Simulation summary

r2SCAN+U+rVV10 predicts that TiO7N2 [Cmc21] has an E_f of -1.13 eV/atom.